La6TeSe3S2 (space group C2/m, no. 12)
functional: r2SCAN+rVV10
dip position in the reflection spectrum: 400 nm
R at the reflectance dip: 11 %

Ba2Zn2In (space group Cmmm, no. 65)
functional: r²SCAN
dip position in the reflection spectrum: 580 nm
R at the reflectance dip: 60 %

Y5Sc (space group P-62m, no. 189)
functional: r²SCAN
dip position in the reflection spectrum: 700 nm
R at the reflectance dip: 50 %

SrRhPd2Ga4 (space group R-3m, no. 166)
functional: r²SCAN
dip position in the reflection spectrum: 410 nm
R at the reflectance dip: 34 %

KCuTeSe3 (space group P21/m, no. 11)
functional: r2SCAN+rVV10
dip position in the reflection spectrum: 470 nm
R at the reflectance dip: 41 %

ScTa4C4 (space group I4/m)
functional: r²SCAN
dip position in the reflection spectrum: 580 nm
R at the reflectance dip: 49 %

TiPd2CuAu (space group P21/m, no. 11)
functional: r²SCAN
dip position in the reflection spectrum: 520 nm
R at the reflectance dip: 55 %

Sr2SnGe2 (space group Cmmm)
functional: r²SCAN
dip position in the reflection spectrum: 580 nm
R at the reflectance dip: 39 %

Ti3Pd12Ag (space group P4/mmm, no. 123)
functional: r²SCAN
dip position in the reflection spectrum: 480 nm
R at the reflectance dip: 61 %

Sc4NiIrCu2 (space group R-3m)
functional: r²SCAN
dip position in the reflection spectrum: 400 nm
R at the reflectance dip: 31 %

Ba2RhIrSn4 (space group Amm2, no. 38)
functional: r²SCAN
dip position in the reflection spectrum: 560 nm
R at the reflectance dip: 37 %

Y3RhTe (space group P21/m, no. 11)
functional: r2SCAN+rVV10
dip position in the reflection spectrum: 490 nm
R at the reflectance dip: 34 %

HfTa8Nb2 (space group C2/m, no. 12)
functional: r²SCAN
dip position in the reflection spectrum: 530 nm
R at the reflectance dip: 39 %

AuZn2 (space group I4/mmm, no. 139)
functional: r²SCAN
dip position in the reflection spectrum: 520 nm
R at the reflectance dip: 59 %

Sc2Ru3Al (space group Cmmm)
functional: r²SCAN
dip position in the reflection spectrum: 560 nm
R at the reflectance dip: 33 %

Sr2Cu3AgP4 (space group P-4m2, no. 115)
functional: r²SCAN
dip position in the reflection spectrum: 540 nm
R at the reflectance dip: 25 %